Computed values

Pb3LaRhTi3O12 (space group R3), aluminum-on-titanium substitution (Al_Ti)
functional: the study of a defect (r²SCAN, against HSE06's band edges, with one trapped carrier's self-interaction removed)
defect formation energy at mid-gap under the most favorable growth conditions: -0.06 eV
acceptor PL peak energy: 2.21 eV

CdBeS2 (space group P41212), phosphorus-on-sulfur substitution (P_S)
functional: the study of a defect (r²SCAN+rVV10, against HSE06's band edges)
defect formation energy at mid-gap under the most favorable growth conditions: 0.98 eV

LiNbO2 (space group P63/mmc), N on O's site
functional: the study of a defect (r²SCAN, against HSE06's band edges)
defect formation energy at mid-gap under the most favorable growth conditions: -0.05 eV

LiBeSnPN4 (space group I-4), interstitial H
functional: the study of a defect (r²SCAN, against HSE06's band edges)
defect formation energy at mid-gap under the most favorable growth conditions: 1.20 eV

cubic sodium wolframate, hydrogen interstitial (H_i)
functional: the study of a defect (r²SCAN, against HSE06's band edges)
defect formation energy at mid-gap under the most favorable growth conditions: 1.53 eV

Cu2InGaS4 (space group I-4), antimony-on-sulfur substitution (Sb_S)
functional: the study of a defect (r²SCAN+rVV10, against HSE06's band edges)
defect formation energy at mid-gap under the most favorable growth conditions: 1.26 eV

IrPS (space group P213), silicon-on-phosphorus substitution (Si_P)
functional: the study of a defect (r²SCAN+rVV10, against HSE06's band edges)
defect formation energy at mid-gap under the most favorable growth conditions: 0.37 eV

ScGaTe2Se (space group Pnma), hydrogen interstitial (H_i)
functional: the study of a defect (r²SCAN, against HSE06's band edges)
defect formation energy at mid-gap under the most favorable growth conditions: 1.71 eV

Ca4PBr5 (space group C2/m), sodium-on-calcium substitution (Na_Ca)
functional: the study of a defect (r²SCAN+rVV10, against HSE06's band edges, with one trapped carrier's self-interaction removed)
defect formation energy at mid-gap under the most favorable growth conditions: 0.38 eV

Ba2RhNbO6 (space group Fm-3m), potassium-on-barium substitution (K_Ba)
functional: the study of a defect (r²SCAN, against HSE06's band edges, with one trapped carrier's self-interaction removed)
defect formation energy at mid-gap under the most favorable growth conditions: -0.11 eV

AlTeI (space group Pnma), beryllium-on-aluminum substitution (Be_Al)
functional: the study of a defect (r²SCAN+rVV10, against HSE06's band edges, with one trapped carrier's self-interaction removed)
defect formation energy at mid-gap under the most favorable growth conditions: 0.65 eV

Ag2Al2Se3S (space group C2), hydrogen interstitial (H_i)
functional: the study of a defect (r²SCAN, against HSE06's band edges)
defect formation energy at mid-gap under the most favorable growth conditions: 1.67 eV